Computed values

- monoclinic ZrO$_{2}$, Ga$_{\mathrm{Zr}}$–F$_{\mathrm{O}}$ complex, q = 0, 3-fold coordinated O site, host O–Zr bond lengths 2.05–2.16 Å: r²SCAN mean Bader charge per atom for 2 O atoms lying 2.1 Å from the defect center -1.29 e, mean Bader charge per atom for 2 O atoms lying 2.4 Å from the defect center -1.33 e, Bader charge on a single O atom at 2.6 Å from the defect centre -1.34 e, Bader charge on a single Zr atom at 3.0 Å from the defect centre 2.67 e, Bader charge on a single O atom at 3.1 Å from the defect centre -1.35 e, Bader charge on a single Zr atom at 3.2 Å from the defect centre 2.68 e
- hafnon (HfSiO$_{4}$), V$_{\mathrm{O}}$–Y$_{\mathrm{Hf}}$ complex, in the q = +1 charge state: r²SCAN Bader charge on a single O atom at 2.1 Å from the defect centre -1.51 e, mean Bader charge per atom for 3 O atoms lying 2.4 Å from the defect center -1.51 e, Bader charge on a single O atom at 2.5 Å from the defect centre -1.51 e, Bader charge on a single Si atom at 3.0 Å from the defect centre 3.19 e, Bader charge on a single Hf atom at 3.0 Å from the defect centre 2.72 e, mean Bader charge per atom for 3 O atoms lying 3.2 Å from the defect center -1.49 e
- hexagonal La$_{2}$O$_{3}$ in P$\bar{3}$m1, trigonal, V$_{\mathrm{O}}$–Si$_{\mathrm{La}}$ complex, q = +3, O sites with O–La = 2.73 Å (×6) and O–La = 2.37–2.45 Å (×4), respectively: r²SCAN Bader charge on a single O atom at 4.7 Å from the defect centre -1.54 e, Bader charge on a single La atom at 4.8 Å from the defect centre 2.08 e, Bader charge on a single O atom at 5.0 Å from the defect centre -1.37 e, Bader charge on a single O atom at 5.1 Å from the defect centre -1.36 e, Bader charge on a single La atom at 5.4 Å from the defect centre 2.11 e
- α-cristobalite SiO$_{2}$(101) with 4.9 Q³ silanols/nm², surface O atom (bonded to H and Si, and to Mn of the adsorbate; level with the adsorbate-free surface's top heavy atom) beside the adsorbed product of the step O-Mn(EtCp)* + HCOOH → O-Mn(O2CH)* + EtCpH (earlier: Mn(EtCp)2 binds at O-H and loses EtCp as EtCpH), adsorbed at an areal density of 0.61/nm²: r2SCAN on r2SCAN+rVV10 geometries (remark: the product may have lower forms) ground-state q$_{Bader}$(O) -1.46 e, final-state Bader charge of O, including the core-hole charge -0.86 e
- cubic Y2O3 in Ia-3, Si on Y's site next to Si on Y's site, charge +2, on the Y site with 6 O at 2.25 to 2.33 Å: r²SCAN mean Bader charge per atom for 2 O atoms lying 1.5 Å from the defect center -1.57 e, mean Bader charge per atom for 3 O atoms lying 2.5 Å from the defect center -1.59 e, Bader charge on a single O atom at 2.6 Å from the defect centre -1.58 e, Bader charge on a single Y atom at 3.0 Å from the defect centre 2.22 e, mean Bader charge per atom for 2 Y atoms lying 3.1 Å from the defect center 2.23 e, Bader charge on a single Y atom at 3.2 Å from the defect centre 2.22 e
- HfZrO$_{4}$ in Pc, monoclinic, Si$_{\mathrm{Hf}}$–Mg$_{\mathrm{Hf}}$ complex, polar orthorhombic phase, alternating Hf/Zr (001) layers, charge state -2: r²SCAN q$_{Bader}$(O) for one atom at 3.2 Å from the defect center (3rd highest in value of 3 site types there) -1.40 e, Bader atomic charge of a single oxygen atom located 3.2 Å from the centre of the defect, ranked 2nd highest by value of 3 types at that distance -1.33 e, q$_{Bader}$(O) for one atom at 3.2 Å from the defect center (maximum over the 3 site types there) -1.25 e, Bader charge on a single Zr atom at 3.4 Å from the defect centre 2.65 e, Bader charge on a single O atom at 3.8 Å from the defect centre -1.29 e, Bader charge on a single O atom at 3.9 Å from the defect centre -1.30 e
- MgO in Fm-3m, B on Mg's site next to N on O's site, charge -2: r²SCAN Bader charge on a single O atom at 3.8 Å from the defect centre -1.65 e, mean Bader charge per atom for 3 Mg atoms lying 4.5 Å from the defect center 1.65 e
- monoclinic HfO$_{2}$(001) hydroxylated to 7.6 bridged OH groups/nm², surface O atom (bonded to Hf, and to C of the adsorbate; 0.9 Å above the adsorbate-free surface's top heavy atom) beside intact adsorbed CO2, adsorbed at an areal density of 0.95/nm²: r2SCAN on r2SCAN+rVV10 geometries (remark: a bond of the surface opens) ground-state q$_{Bader}$(O) -1.23 e, final-state Bader charge of O, including the core-hole charge -0.70 e
- alpha-Al2O3 in R-3c, Si on Al's site next to interstitial O, charge -3: r²SCAN Bader charge on a single O atom at 2.5 Å from the defect centre -1.64 e, Bader charge on a single Al atom at 3.1 Å from the defect centre 2.50 e, Bader charge on a single Al atom at 3.2 Å from the defect centre 2.45 e, mean Bader charge per atom for 2 O atoms lying 3.5 Å from the defect center -1.67 e, Bader charge on a single O atom at 3.6 Å from the defect centre -1.67 e, Bader charge on a single O atom at 3.8 Å from the defect centre -1.65 e
- pristine Cu$_{2}$O (111) facet, O atom (bonded to C, and to Cu of the surface; accepting an H bond from O) of intact adsorbed acetylacetone (enol), adsorbed at an areal density of 0.81/nm²: r2SCAN on r2SCAN+rVV10 geometries (remark: another termination may be more stable; the surface is metastable, as it has a lower form; includes a rearrangement of the slab) ground-state q$_{Bader}$(O) -1.20 e
- pristine copper (111) substrate, O atom (bonded to O, and to 2 Cu of the surface) of intact adsorbed HO2, adsorbed at an areal density of 1.14/nm²: r2SCAN on r2SCAN+rVV10 geometries (remark: at best metastable, as a reacted form is lower) ground-state q$_{Bader}$(O) -0.57 e, final-state Bader charge of O, including the core-hole charge -0.46 e, adsorbate Bader electron gain in the core-hole state (overstates charge transfer) 0.89
- rutile (TiO$_{2}$), Hg$_{\mathrm{Ti}}$ center, charge -2, atom: O with 2 Ti at 1.86 to 1.87 Å and 1 Hg at 2.14 Å, 2.1 Å from the defect: r²SCAN O Bader charge q (ground state) -1.08 e, change in O Bader charge relative to the perfect crystal 0.09 e
- clean (100) surface of silicon with p(2×2) ordering of buckled dimers, O atom (bonded to Mo, and to Si of the surface; O-Mo 1.89 Å, O-surface Si 1.68 Å) of intact adsorbed MoO2Cl2, adsorbed at an areal density of 0.85/nm²: r2SCAN on r2SCAN+rVV10 geometries (remark: at best metastable, as a reacted form is lower; less sure, as electrons probably drifted into a level that the hole pulls down) final-state Bader charge of O, including the core-hole charge -0.84 e, adsorbate Bader electron gain in the core-hole state (overstates charge transfer) 0.40
- fluorinated (111) surface of cubic bixbyite In$_{2}$O$_{3}$ with 3.4 bridging F atoms per nm², surface O atom (bonded to H and 3 In; 0.7 Å below the adsorbate-free surface's top heavy atom) beside reacted HCl (split into Cl (on In) and H (on O)), adsorbed at an areal density of 0.56/nm²: r2SCAN on r2SCAN+rVV10 geometries (remark: other products may be lower) ground-state q$_{Bader}$(O) -1.31 e, final-state Bader charge of O, including the core-hole charge -0.85 e
- bare β-Ga2O3(010), surface O atom (bonded to 4 Ga; 1.6 Å below the adsorbate-free surface's top heavy atom) beside reacted AlMe3 (split into C2H6Al (on Ga and O) and CH3 (on Ga)), coverage 0.73 per nm²: r2SCAN on r2SCAN+rVV10 geometries (remark: the surface is metastable, as it has a lower form; other products may be lower) ground-state q$_{Bader}$(O) -1.30 e, final-state Bader charge of O, including the core-hole charge -0.81 e
- added oxygen atom in amorphous TiB$_{2}$, in one cell, at the most stable site, with nearby atoms B 1.47, Ti 1.96, Ti 1.97, Ti 2.04 Å away: r²SCAN (remark: a learned potential made the glass) O Bader charge -1.49 e, approximate partial atomic volume of oxygen 8.3 Å³, Δr$_{max}$ over all host atoms (found for B) 1.07 Å